Fm-3m NaCl(100) on I-42m Cu2CdGeTe4(001) was studied in r2SCAN+rVV10 with HSE06 band edges, where its valence-band edge of the film above that of the substrate equals -3.08 eV and its conduction-band edge of the film above that of the substrate equals 3.08 eV.
BaF2(111) (Fm-3m) deposited on Si3N4(0001) (P6_3/m), coincidence cell 2 was studied in r2SCAN+rVV10 with HSE06 band edges, where its valence-band edge of the film above that of the substrate equals -4.49 eV and its conduction-band edge of the film above that of the substrate equals -1.45 eV.
Sb2TeSe2(0001) (R3m) deposited on Ag5SbS4(110) (Cmc2_1) was studied in r2SCAN+rVV10 with HSE06 band edges, where its valence-band edge of the film above that of the substrate equals 0.886 eV and its conduction-band edge of the film above that of the substrate equals -0.0901 eV.
CaO(100) (Fm-3m) deposited on HfO2(11-1) (P2_1/c) was studied in r2SCAN+rVV10 with HSE06 band edges, where its valence-band edge of the film above that of the substrate equals 1.30 eV and its conduction-band edge of the film above that of the substrate equals 0.943 eV.
CuCl(110) (F-43m) deposited on Ga2Se3(010) (Cc) was studied in r2SCAN+rVV10 with HSE06 band edges, where its valence-band edge of the film above that of the substrate equals 0.568 eV and its conduction-band edge of the film above that of the substrate equals 0.876 eV.
KMnF3(100) (Pm-3m) deposited on RbMnF3(100) (Pm-3m) was studied in r2SCAN+rVV10 with HSE06 band edges, where its valence-band edge of the film above that of the substrate equals 0.681 eV and its conduction-band edge of the film above that of the substrate equals 0.272 eV.
Bi2Te3(0001) (R-3m) deposited on Zn2SiO4(21-31) (R-3) was studied in r2SCAN+rVV10 with HSE06 band edges, where its valence-band edge of the film above that of the substrate equals 1.98 eV and its conduction-band edge of the film above that of the substrate equals -2.61 eV.
F-43m BN(110) on Ia-3 In2O3(110) was studied in r2SCAN+rVV10 with HSE06 band edges, where its valence-band edge of the film above that of the substrate equals 1.41 eV and its conduction-band edge of the film above that of the substrate equals 4.60 eV.
InGaAs2(001) (P-4m2) [zincblende (100)] deposited on TmOI(001) (P4/nmm) was studied in r2SCAN+rVV10 with HSE06 band edges (remark: 4f levels left out), where its valence-band edge of the film above that of the substrate equals 1.65 eV and its conduction-band edge of the film above that of the substrate equals -1.81 eV.
Within r2SCAN+rVV10 with HSE06 band edges, La2SiO5(010) (P2_1/c) deposited on NbFeSb(110) (F-43m) is found to have a valence-band edge of the film above that of the substrate of -3.45 eV and a conduction-band edge of the film above that of the substrate of 1.53 eV.
Within r2SCAN+rVV10 with HSE06 band edges, CaF2(110) (Fm-3m) deposited on AlP(110) (F-43m) is found to have a valence-band edge of the film above that of the substrate of -5.64 eV and a conduction-band edge of the film above that of the substrate of 1.58 eV.
Li2S(111) (Fm-3m) deposited on LiF(100) (Fm-3m) was studied in r2SCAN+rVV10 with HSE06 band edges, where its valence-band edge of the film above that of the substrate equals 4.76 eV and its conduction-band edge of the film above that of the substrate equals -2.77 eV.
CaO(100) (Fm-3m) deposited on HfZrO4(110) (P-1) [baddeleyite (110)], coincidence cell 4 was studied in r2SCAN+rVV10 with HSE06 band edges, where its valence-band edge of the film above that of the substrate equals 0.472 eV and its conduction-band edge of the film above that of the substrate equals 0.415 eV.
WO3(001) (P4/nmm) deposited on BiO2(100) (C2/c) was studied in r2SCAN+rVV10 with HSE06 band edges, where its valence-band edge of the film above that of the substrate equals -1.49 eV and its conduction-band edge of the film above that of the substrate equals -2.13 eV.
GaN(11-20) (P6_3mc) deposited on HfO2(210) (Pca2_1) was studied in r2SCAN+rVV10 with HSE06 band edges, where its valence-band edge of the film above that of the substrate equals 1.75 eV and its conduction-band edge of the film above that of the substrate equals -1.09 eV. Measurements on the interface of GaN with HfO2 find a valence band offset of 0.5 eV (GaN's edge is the higher, ALD film, XPS) and a conduction band offset of 2.5 eV (HfO2's edge is the higher, plasma oxidation of Hf, XPS).
InP(100) (F-43m) deposited on ThOTe(001) (P4/nmm) was studied in r2SCAN+rVV10 with HSE06 band edges, where its valence-band edge of the film above that of the substrate equals 0.446 eV and its conduction-band edge of the film above that of the substrate equals 1.29 eV.
CdSe(100) (F-43m) deposited on KZnF3(100) (Pm-3m) was studied in r2SCAN+rVV10 with HSE06 band edges, where its valence-band edge of the film above that of the substrate equals 2.90 eV and its conduction-band edge of the film above that of the substrate equals -2.09 eV.
Within r2SCAN+rVV10 with HSE06 band edges, F-43m ZnS(100) on Fd-3m MgSc2S4(100), fit 2 is found to have a valence-band edge of the film above that of the substrate of -0.218 eV and a conduction-band edge of the film above that of the substrate of 0.578 eV.
TiO2(101) (I4_1/amd) deposited on K2Pt(110) (Fm-3m) was studied in r2SCAN+rVV10 with HSE06 band edges, where its valence-band edge of the film above that of the substrate equals -2.38 eV and its conduction-band edge of the film above that of the substrate equals -0.615 eV.
Within r2SCAN+rVV10 with HSE06 band edges, AlGaN2(100) (Pmc2_1) [wurtzite (11-20)] deposited on ZnGa2S4(100) (I-4) is found to have a valence-band edge of the film above that of the substrate of 1.58 eV and a conduction-band edge of the film above that of the substrate of 2.39 eV.
Within r2SCAN+rVV10 with HSE06 band edges, MgBr2(0001) (P-3m1) deposited on MgH2(110) (P4_2/mnm) is found to have a valence-band edge of the film above that of the substrate of -0.724 eV and a conduction-band edge of the film above that of the substrate of -0.144 eV.
Within r2SCAN+rVV10 with HSE06 band edges, MgBr2(0001) (P-3m1) deposited on NiCl2(0001) (R-3m) is found to have a valence-band edge of the film above that of the substrate of 0.207 eV and a conduction-band edge of the film above that of the substrate of 1.43 eV.
Within r2SCAN+rVV10 with HSE06 band edges, Y2Ti2O7(100) (Fd-3m) deposited on Lu2O3(100) (Ia-3) is found to have a valence-band edge of the film above that of the substrate of 0.520 eV and a conduction-band edge of the film above that of the substrate of -0.694 eV.
Within r2SCAN+rVV10 with HSE06 band edges, BaMg2As2(0001) (P-3m1) deposited on ZnSe(110) (F-43m) is found to have a valence-band edge of the film above that of the substrate of 0.448 eV and a conduction-band edge of the film above that of the substrate of -0.320 eV.
Ar(100) (Fm-3m) deposited on KrF2(101) (I4/mmm) was studied in r2SCAN+rVV10 with HSE06 band edges, where its valence-band edge of the film above that of the substrate equals -0.959 eV and its conduction-band edge of the film above that of the substrate equals 4.81 eV.
Within r2SCAN+rVV10 with HSE06 band edges, KCl(100) (Fm-3m) deposited on SrGd2O4(001) (Pnma) (remark: 4f levels left out) is found to have a valence-band edge of the film above that of the substrate of -1.77 eV and a conduction-band edge of the film above that of the substrate of -0.260 eV.
Within r2SCAN+rVV10 with HSE06 band edges, Fm-3m NaCl(100) on Fm-3m CeO2(110), fit 2 is found to have a valence-band edge of the film above that of the substrate of -1.09 eV and a conduction-band edge of the film above that of the substrate of 2.12 eV.
F-43m ZnSe(110) on P-4m2 AlInP2(100) [zincblende (110)] was studied in r2SCAN+rVV10 with HSE06 band edges, where its valence-band edge of the film above that of the substrate equals -0.358 eV and its conduction-band edge of the film above that of the substrate equals -0.204 eV.
ZnF2(100) (P4_2/mnm) deposited on NiF2(100) (P4_2/mnm) was studied in r2SCAN+rVV10 with HSE06 band edges, where its valence-band edge of the film above that of the substrate equals -1.28 eV and its conduction-band edge of the film above that of the substrate equals -1.11 eV.
Fm-3m CaF2(110) on Pnma YScO3(100) was studied in r2SCAN+rVV10 with HSE06 band edges, where its valence-band edge of the film above that of the substrate equals -3.09 eV and its conduction-band edge of the film above that of the substrate equals 0.0953 eV.
Within r2SCAN+rVV10 with HSE06 band edges, Si3N4(10-10) (P31c) deposited on AlGaN2(100) (Pmc2_1) [wurtzite (11-20)] is found to have a valence-band edge of the film above that of the substrate of 0.605 eV and a conduction-band edge of the film above that of the substrate of 2.36 eV.
Within r2SCAN+rVV10 with HSE06 band edges, LiOH(001) (P4/nmm) deposited on TaON(100) (P2_1/c) is found to have a valence-band edge of the film above that of the substrate of 1.42 eV and a conduction-band edge of the film above that of the substrate of 4.53 eV.